Computed values

When ZrHfTi2Si4 (zirconium hafnium titanium silicide) (Pmmm) is calculated with r2SCAN meta-GGA, the density of states within about 0.2 eV of the Fermi energy is 0.485 states/eV per atom. We ran DFT-LDA on Ca3Pb intermetallic (Pm-3m) (+2% biaxial strain in the (110) plane) (remark: doubtful: the average over energy may be far from the value at the Fermi level itself, and can even change the other way) and found that its density of states within about 0.2 eV of the Fermi energy is 0.553 states/eV per atom and its mean magnitude of the group velocity on the Fermi surface is 2.088 10⁵ m/s. We ran LAK on Ca2HgSb (calcium mercury antimonide) (Fm-3m) (+3% biaxial strain in the (111) plane, other dimensions held) and found that its density of states within about 0.2 eV of the Fermi energy is 0.763 states/eV per atom and its mean magnitude of the group velocity on the Fermi surface is 5.676 10⁵ m/s. When LaBiRu2O6 (lanthanum bismuth ruthenium oxide) (R32) (at 7.5 GPa) is calculated with GGA-PBE, the density of states within about 0.2 eV of the Fermi energy is 0.509 states/eV per atom, the spin polarization near EF is -68.65 % and the maximum local spin moment is 0.776 μ_B. We ran LAK on Ta4WN5 (tantalum tungsten nitride) (P-6m2) (+2% uniaxial strain along [0001]) and found that its density of states within about 0.2 eV of the Fermi energy is 0.235 states/eV per atom. We ran GGA-PBE on Ta2Nb3C2N3 (Amm2) (+2% biaxial strain in the (001) plane) and found that its density of states within about 0.2 eV of the Fermi energy is 0.516 states/eV per atom, its energy relative to the unstrained structure is 17.75 meV/atom and its half-trace of the in-plane stress tensor (compression negative) is 12.72 GPa. When PtNi3Ge4 (Pm) is calculated with RPBE, the density of states within about 0.2 eV of the Fermi energy is 0.327 states/eV per atom. When Co4Al3Fe intermetallic (P4/mmm) (+1% biaxial strain in the (100) plane) is calculated with PW91, the density of states within about 0.2 eV of the Fermi energy is 0.375 states/eV per atom, the spin polarization near EF is 50.09 % and the maximum local spin moment is 2.822 μ_B. When LiZn intermetallic (R-3m) (at 6 GPa) is calculated with AM05, the density of states within about 0.2 eV of the Fermi energy is 0.303 states/eV per atom and the mean magnitude of the group velocity on the Fermi surface is 9.940 10⁵ m/s. We ran GGA-PBEsol on AuAgSn3 intermetallic (C2) (+1.5% uniaxial strain along [100]) and found that its density of states within about 0.2 eV of the Fermi energy is 0.374 states/eV per atom, its energy relative to the unstrained structure is 0.656 meV/atom and its σ_uniaxial (tensile > 0) is 0.508 GPa. We ran LDA (VWN) on AgCuNiSn intermetallic (F-43m) and found that its density of states within about 0.2 eV of the Fermi energy is 0.458 states/eV per atom and its mean magnitude of the group velocity on the Fermi surface is 7.106 10⁵ m/s. When PbYPS (P4/mmm) is calculated with GGA-PBE, the density of states within about 0.2 eV of the Fermi energy is 0.054 states/eV per atom, the GH is 41.33 GPa, the aggregate Young's modulus Y (VRH) is 103.5 GPa, the C11 is 130.3 GPa, the C12 is 63.94 GPa and the C13 is 21.02 GPa. When LaTaFe4Si4 (lanthanum tantalum iron silicide) (C2/m) is calculated with WC, the density of states within about 0.2 eV of the Fermi energy is 0.828 states/eV per atom. When HgLiB2C2 (P-3m1) is calculated with r2SCAN meta-GGA, the density of states within about 0.2 eV of the Fermi energy is 0.224 states/eV per atom. We ran GGA-PBEsol on rutile tantalum dioxide (at 6 GPa) and found that its density of states within about 0.2 eV of the Fermi energy is 0.394 states/eV per atom. We ran rev-vdW-DF2 on FeB-type hafnium monosilicide (Pnma) (+1% uniaxial strain along [100]) and found that its density of states within about 0.2 eV of the Fermi energy is 0.215 states/eV per atom, its energy relative to the unstrained structure is 0.913 meV/atom and its σ_uniaxial (tensile > 0) is 1.754 GPa.